Within DFT-HSE06, NbWSi (Pnma, orthorhombic) (remark: without LO-TO splitting) is found to have a maximum zone-center phonon frequency (no LO-TO splitting) of 462 cm⁻¹.

CuGa₃P₂S₂ (P-4m2, tetragonal) was studied in DFT-r2SCAN, where its V/N equals 19 Å3/atom.

Hf₃FeAl₄ (P4/mmm, tetragonal) was studied in PET-OMat-S (machine-learned potential) (remark: without LO-TO splitting), where its maximum zone-center phonon frequency (no LO-TO splitting) equals 380 cm⁻¹.

Within HSEsol, MgWCl₆ (R-3, rhombohedral) (remark: doubtful: the run may have ended in a false, metastable or unconverged electronic or spin state; without LO-TO splitting) is found to have a maximum zone-center phonon frequency (no LO-TO splitting) of 337 cm⁻¹.

Within AM05, NbNi₂ (Cmcm, orthorhombic) (remark: doubtful: it includes the strain energy of another functional's geometry) is found to have a formation enthalpy of -0.3 eV per atom.

Ga5N3As2 (R3m) (+2% biaxial strain in the (10-10) plane) was studied in SOGGA, where its energy relative to the unstrained structure equals 8.645 meV/atom and its average in-plane stress (tensile positive) equals 4.429 GPa.

ScZrGa (I4mm, tetragonal) was studied in DFT-HSE06, where its Debye temperature (elastic) equals 350.2 K.

Within DFT-PBEsol, ordered Hg₀.₂₅Cd₀.₇₅S₀.₅Te₀.₅ (P3m1, trigonal) is found to have a V/N of 29 Å3/atom.

Zn₃Sn₂Te₅ (C2/m, monoclinic) was studied in DFT-r2SCAN, where its ρ_calc equals 6.643 g/cc, its mean nearest-neighbour (NN) spacing equals 2.883 Å, its lattice parameter a equals 13.25 Å, its lattice parameter b equals 6.059 Å, its c equals 9.366 Å and its angle β between the conventional lattice vectors a and c equals 134.5 degrees.

Within DFT-PBEsol, Be2Si2N3Sb (C2) (remark: without LO-TO splitting) is found to have a maximum zone-center phonon frequency (no LO-TO splitting) of 953 cm⁻¹.

Within DFT-PBEsol, ScTiMn₄ (F-43m, cubic) ((111)-plane biaxial strain: -1%) is found to have a softest optical mode frequency at q = 0 (negative if unstable) of 171.3 cm⁻¹.

Au₂Al (Fm-3m, cubic) was studied in DFT-HSE06, where its V/N equals 19 Å3/atom.